DFT results

## V2N in P-31m, interstitial B, another low site, B next to 6 V and 2 N, 1.96 Å from the nearest ideal V site
r²SCAN results
nearest B–V separation: 2.03 angstrom
nearest B–N separation: 2.40 angstrom